{"formula": "NbTaGe", "sg": "I4/mmm", "xc": "PBEsol", "K0 [GPa]": 188}
{"formula": "monoclinic Ba4ZnAg2Al", "sg": "Cm", "xc": "MACE-MPA-0 (machine-learned potential)", "remark": "doubtful: it relaxed to a cell whose proportions differ from the given one's by over 8%", "K0 [GPa]": 19}
{"formula": "LaAgZn2", "sg": "Fm-3m", "xc": "MACE-MPA-0 (machine-learned potential)", "K0 [GPa]": 63}
{"formula": "Pd3Co3Pt2Ni2", "sg": "P4mm", "xc": "EAM (force field)", "K0 [GPa]": 195}
{"formula": "monoclinic Cd4MgS3Te2", "sg": "Cm", "xc": "MACE-MPA-0 (machine-learned potential)", "K0 [GPa]": 43}
{"formula": "Na2Zn7Al", "sg": "P-4m2", "xc": "SevenNet-0 (machine-learned potential)", "K0 [GPa]": 42}
{"formula": "Sr2BiSbO2S3", "sg": "P-1", "case": "P-1 order with 80% unlike pairs", "xc": "MACE-MPA-0 (machine-learned potential)", "K0 [GPa]": 40}
{"formula": "rhombohedral Ca4PdSe6", "sg": "R-3c", "xc": "PBEsol", "K0 [GPa]": 40}